First-principles data

HISS run on B2 Ba2 Mn1 O6(010) surface [C2/m], film 8.0 angstroms in thickness (remark: not the ground state) finished: IP = 5.97 eV
BLYP run on Mo2 Ta2 W3 [R-3m] (remark: doubtful: it includes the strain energy of another functional's geometry) finished: formation energy from the elements = -0.09 eV/atom
HSEsol run on Co5Cu2Al7 [P4/mmm] finished: DOS near EF (about ±0.4 eV) = 0.234 states/eV per atom, Hill shear modulus = 123.0 GPa, Young's modulus E in the Hill approximation = 301.6 GPa, C11 = 343.2 GPa, C12 = 109.8 GPa, C13 = 124.1 GPa
HSE12s run on Cu5 Sc1 Y4(101) surface [P4/mmm], film 13.3 angstroms in thickness finished: computed band gap = 0.00 eV
r²SCAN run on Sr2Pd2Ga [Immm], (100) surface, 4.3 Å film finished: DOS near EF (about ±0.2 eV) = 0.522 states/eV per atom
r2SCAN+SOC run on Ir7 La3 Pt2 [C2/m], hafnium substitutional on lanthanum (16-fold site), 1/9 substitution finished: DOS near EF (about ±0.4 eV) = 0.757 states/eV per atom
MACE-MPA-0 (machine-learned potential) run on Cd6 Se1 Te5 [I222] finished: speed of sound (shear waves, polycrystal) = 1.639 km/s, Debye temperature from elastic constants = 173.6 K
PET-OMAD-S (machine-learned potential) run on Ca1 Mg6 Zn6 [P6/mmm] finished: bulk modulus K = 51 GPa
SG4 run on Al1 Ca1 Mg1(10-10) surface [P-62m], film 13.5 angstroms in thickness (remark: doubtful) finished: DOS near EF (about ±0.2 eV) = 0.627 states/eV per atom
DFT-LDA run on TaCoAl5 [P4/mmm], Ru substituting for Co, 1 in 4 (remark: doubtful: it includes the strain energy of another functional's geometry) finished: energy of substitution = -0.02 eV
PET-OMat-S (machine-learned potential) run on Fe15Si [Pm-3m], neutral Si-on-Fe antisite (site 1 of 4), 32-atom cell, Fe-rich finished: E_f = 0.09 eV
TPSS run on As1 Au2 Rb1 S4 [I222] finished: orientationally averaged effective hole mass (harmonic average) = 0.866 m_e